First-principles data

Within GGA-PBEsol, the band of the Si-O stretch of OH bonded to Hf and Si (one mode per cell) at the reacting site before the step O-HfCl3* + H2Se → O-HfCl2(SeH)* + HCl (earlier: HfCl4 binds at O-H and loses Cl as HCl) on α-cristobalite SiO2(101) surface with 4.9 single silanol groups per nm² (cell area 1.6 nm²) (remark: not checked against measurements; less sure, as it couples to atoms that were held) is found to have an infrared intensity (per cell, field normal to the surface) of 47 km/mol. an O-vacancy defect near the HfO2(100) (orthorhombic)/Al2O3 (amorphous) interface (o-HfO2, d = 5.9 Å from interface 1, 3 Hf neighbours) was studied in TASK (remark: one site in one model; a metastable level in HSE06; the same calculation in HSE06 missed its lab check), where its transition level above valence band of orthorhombic HfO2 (+1/0) equals 3.78 eV, its transition level above valence band of orthorhombic HfO2 (0/-1) equals 4.90 eV and its transition level above valence band of orthorhombic HfO2 (-1/-2) equals 4.76 eV. Within r2SCAN+rVV10, the reconstructed clean β-Si3N4(0001) surface after adsorption of 9.3 Cl/nm² (1.50 nm² surface cell) (remark: a rebuilt layer, which a real surface needn't reach) is found to have a mean Bader charge before the modification (surface N bonded to 1 Cl of the added atoms) of -2.30 e, a mean Bader charge after the modification (surface N bonded to 1 Cl of the added atoms) of -1.65 e, a mean length of the intact back bonds to Si before the modification (surface N bonded to 1 Cl of the added atoms) of 1.695 Å and a mean length of the intact back bonds to Si after the modification (surface N bonded to 1 Cl of the added atoms) of 1.740 Å. Within r2SCAN+rVV10, the reaction B-N + HCl → B-Cl + H-N of one molecule with one B-N bond in amorphous sp²-bonded BN (at one 1.44 Å bond picked as typical, with the attacked B bonded to 3 N, and the leaving N to 3 B at angles of 110° and 119° to the bond, at the transition state) (remark: the glass is a bond-switching model; the highest of 2 saddles; a higher saddle may lie on the way) is found to have an imaginary wavenumber with the rest of the glass held still of 545 cm-1, a distance from the attacked B to the leaving N of 1.49 Å, a distance from the attacked B to the molecule's Cl of 3.03 Å, a distance from the molecule's Cl to the transferred H of 1.49 Å and a distance from the leaving N to the transferred H of 1.40 Å. (0001)-oriented wurtzite Ga0.67Sc0.33N between short-circuited zirconium-terminated ZrN(111) electrodes (8 cation planes, zigzag-chain ordering, coherently strained B1 ZrN, single domain, planes numbered from the P-tail interface) was studied in r2SCAN+rVV10 (remark: not checked against measurements; an interface reacted), where its density of states at the Fermi level in cation plane 1 equals 0.12 per eV per cation, its density of states at the Fermi level in cation plane 2 equals 0.037 per eV per cation, its density of states at the Fermi level in cation plane 3 equals 0.0078 per eV per cation, its density of states at the Fermi level in cation plane 4 equals 0.0013 per eV per cation, its density of states at the Fermi level in cation plane 5 equals 0.0014 per eV per cation and its density of states at the Fermi level in cation plane 6 equals 0.010 per eV per cation. A surface Hf atom (bonded to 5 O and F, and to Cl of the adsorbate; 3.4 Å below the adsorbate-free surface's top heavy atom) beside intact adsorbed ZrCl4 on amorphous HfO2 with 6.7 F per nm² (coverage 0.84 per nm²) was studied in r2SCAN ΔSCF on r2SCAN+rVV10 geometries (remark: its lab check passed, but had no case like this; one small patch, and a learned potential made the glass; the surface is metastable, as it has a lower form; a bond of the surface opens; less sure for a transition metal in a compound), where its core-level Hf 4f7/2 binding-energy shift (relative to the substrate's own line) equals 0.60 eV, its initial-state part of the Hf 4f7/2 shift (relative to the substrate's own line) equals 0.60 eV and its final-state (screening) part of the Hf 4f7/2 shift (relative to the substrate's own line) equals 0.00 eV. the reaction NH3* → NH2* + H* on Mo(321) precovered with 7.2 Br per nm² (1.11 nm² cell) was studied in rev-vdW-DF2 (remark: this method missed its lab check on clean surfaces' barriers), where its activation barrier from the adsorbed reactant equals 0.87 eV, its reverse activation barrier from the separately adsorbed products equals 1.74 eV and its energy of the transition state less that on the clean surface, both relative to the gas equals 0.34 eV. Within r2SCAN+rVV10, initially unpassivated ruthenium (10-10) surface with fluorine adsorbed to an areal density of 17.4 atoms/nm² (0.92 nm² surface cell) (remark: a rebuilt layer, which a real surface needn't reach; from a provisional projection; its electronic state is in doubt; r2SCAN+rVV10's magnetism here may be an artefact) is found to have a mean ICOHP of the intact back bonds to Ru before the modification (surface Ru bonded to 1 F of the added atoms) of -1.57 eV and a mean ICOHP of the intact back bonds to Ru after the modification (surface Ru bonded to 1 F of the added atoms) of -1.54 eV. The etch step (*Si)2(*SiF)SiF → the surface without it + SiF2(g) (SiF2 leaving, with its neighbour's F; biaxially strained by +2%) on fluorine-passivated Si(100)-2×1 surface with one fluorine atom on each dimer atom (1.23 nm² surface cell) was studied in r2SCAN+rVV10 (remark: this method missed its lab check on barriers; for the first to leave a perfect terrace), where its activation barrier equals 4.78 eV, its reverse barrier (from an intermediate) equals 0.50 eV and its overall barrier (largest rise from any state to a later one, desorption included) equals 5.20 eV. Within RPBE, the Co_Ti substitutional defect at the (131) twin boundary in C54-type TiSi2 (Γ = 1/0.73 atoms/nm², orthorhombic axes labelled so that a < b < c) (remark: not checked against measurements) is found to have a Rice-Wang change in the work of separation per solute atom (negative if embrittling) (solute left where the cleavage finds it) of -0.31 eV. perovskite-phase SrSnO3 ((111) film at 0% biaxial strain, space group Pnma, pseudocubic axes a ≤ b ≤ c) was studied in LDA (remark: the same calculation in r2SCAN+rVV10 missed its lab check; r2SCAN+rVV10 missed a lab check of how strain shifts anatase's soft mode), where its soft-mode share of the ionic permittivity along b equals 0.20 and its soft-mode share of the ionic permittivity along c equals 0.20. Within GGA-PBEsol, Na/Nb co-doped CaTiO3 perovskite (4 Na replacing Ca and 4 Nb replacing Ti per 8 f.u.) (stress-free P1 structure, one SQS configuration) (remark: not checked against measurements) is found to have a lowest zone-center optical phonon (40-atom cell, no LO-TO splitting) of 66 cm-1 and a highest zone-center optical phonon (40-atom cell, no LO-TO splitting) of 862 cm-1. Within r²SCAN, Mg on Si's site next to Sc on Si's site in 4H-SiC [P63mc] (in its lowest form at each charge) (remark: the spin is unsure; not checked against measurements) is found to have a lowest principal value of the elastic dipole (positive if it expands the crystal) (charge -1, Fermi level at the valence band top) of 19.5 eV, a middle principal value of the elastic dipole (positive if it expands the crystal) (charge -1, Fermi level at the valence band top) of 22.3 eV and a highest principal value of the elastic dipole (positive if it expands the crystal) (charge -1, Fermi level at the valence band top) of 28.5 eV. A Si dangling bond (backed by three Si, a centre of the Pb family) near the interface of SiO2/Si(001) interface (model 3) (0.9 Å into the Si from interface 1, total charge 0, reaction: Si-H + HF → Si-F + H2) was studied in r2SCAN+rVV10 (remark: one path at one site in one model; not checked against measurements), where its forward barrier equals 1.53 eV. Within transition-state theory on r2SCAN+rVV10, the etch step (*Ge)(*GeH)2Ge• + CH2F2(g) → (*Ge)(*GeH)2GeF + CH2F(g) (the dangling bond taking F from CH2F2) on Ge(110) surface with each topmost Ge atom bonded to one H atom (1.36 nm² surface cell) (remark: this method missed its lab check on barriers; semilocal DFT tends to lower or remove radicals' barriers) is found to have a log10 of the rate of crossing the barrier in s⁻¹ (from the gas at 1 Torr, per free site, 25 °C) of -13.7, a log10 of the rate of crossing the barrier in s⁻¹ (from the gas at 1 Torr, per free site, 250 °C) of -6.5, a log10 of the rate of crossing the barrier in s⁻¹ (from the gas at 1 Torr, per free site, 600 °C) of -2.4, a log10 of the rate constant of crossing the barrier in s⁻¹ (from the adsorbed state, 25 °C) of -6.2 and a log10 of the rate constant of crossing the barrier in s⁻¹ (from the adsorbed state, 250 °C) of 1.9. Within ωB97M-V/SMD//B3LYP-D4, the Si-N bond-breaking reaction in wet etching of silicon nitride (modeled as a Si(NH2)(OH)2-NH2 cluster) by aqueous HF2⁻ with NH4⁺ (1 M pre-complexed etchant, +3 explicit H2O, associative route) (remark: this method missed its lab check) is found to have an electronic energy of the reactant complex relative to the separated reactants of -71.2 kJ/mol, an electronic energy of the first transition state relative to the separated reactants (Si-F forms) of -53.7 kJ/mol, an electronic energy of the intermediate relative to the separated reactants (adduct) of -118.4 kJ/mol, an electronic energy of the second transition state relative to the separated reactants (Si-N breaks) of -87.6 kJ/mol and an electronic energy of the product complex relative to the separated reactants of -114.7 kJ/mol.